DFT results

P42/mnm MgF2(101) on P21212 As2SO6(001) by r2SCAN+rVV10 with HSE06 band edges -> valence band lineup (MgF2 measured from As2SO6) -2.18 eV, conduction band lineup (MgF2 measured from As2SO6) 1.73 eV